{"compound": "WGe2SiO8", "space_group": "P3m1", "method": "MACE-MPA-0+D3(BJ) (machine-learned potential)", "lowest optical phonon at the zone centre (negative if imaginary) [cm⁻¹]": -155.6}
{"compound": "CdSiN2", "space_group": "R3m", "system": "biaxial ε_∥ = +1%, (0001) plane", "method": "PET-MAD-S 1.6 (machine-learned potential)", "lowest optical phonon at the zone centre (negative if imaginary) [cm⁻¹]": 127.8}
{"compound": "ordered PtNiGe0.75Sn1.25", "space_group": "Pm", "method": "MACE-MPA-0 (machine-learned potential)", "lowest optical phonon at the zone centre (negative if imaginary) [cm⁻¹]": 22.35}
{"compound": "Ag2Se (silver selenide)", "space_group": "I4/mmm", "system": "biaxial ε_∥ = +0.5%, (001) plane", "method": "PET-OMat-S (machine-learned potential)", "lowest optical phonon at the zone centre (negative if imaginary) [cm⁻¹]": 33.81}
{"compound": "NaZnAs", "space_group": "P4/nmm", "method": "r2SCAN", "lowest optical phonon at the zone centre (negative if imaginary) [cm⁻¹]": 72.84}
{"compound": "HgGeNAs", "space_group": "P3m1", "system": "at the lattice parameters of HgSiNAs", "method": "PET-OMAD-S (machine-learned potential)", "lowest optical phonon at the zone centre (negative if imaginary) [cm⁻¹]": 43.16}
{"compound": "L10 PtZn", "space_group": "P4/mmm", "method": "LDA", "lowest optical phonon at the zone centre (negative if imaginary) [cm⁻¹]": 165.0}
{"compound": "IrNi2Cu2Al5", "space_group": "Cm", "method": "PET-OMat-S (machine-learned potential)", "lowest optical phonon at the zone centre (negative if imaginary) [cm⁻¹]": 95.39}
{"compound": "MgSnN2 (magnesium tin nitride)", "space_group": "R3m", "system": "at the lattice parameters of MgGeN2", "method": "PET-OMAD-S (machine-learned potential)", "lowest optical phonon at the zone centre (negative if imaginary) [cm⁻¹]": 85.72}
{"compound": "PdMnS2", "space_group": "Pmm2", "method": "PET-OMat-S (machine-learned potential)", "remark": "not the ground state", "lowest optical phonon at the zone centre (negative if imaginary) [cm⁻¹]": 42.32}
{"compound": "Ni4Mg3Si3", "space_group": "Pm", "method": "SevenNet-0 (machine-learned potential)", "lowest optical phonon at the zone centre (negative if imaginary) [cm⁻¹]": 86.47}
{"compound": "VMo3N2", "space_group": "C2/m", "method": "PET-OMat-S (machine-learned potential)", "lowest optical phonon at the zone centre (negative if imaginary) [cm⁻¹]": 95.87}